## ZrTa2C3 [#59]
MACE-MPA-0 (machine-learned potential) results
formation energy: -0.75 eV per atom

## MgCd2ZnS4 [#6], neutral Cd antisite on the Zn site, supercell size: 32 atoms, reference: pure elements
SevenNet-l3i5 (machine-learned potential) results
formation energy: 0.23 eV

## Bi2SbGaTe6 [#8], ultrathin sheet, thickness 1 layer
r²SCAN+rVV10 results
cleavage energy: 0.31 J/m²

## Ge [#194]
revPBE results
theoretical band gap: 0.00 eV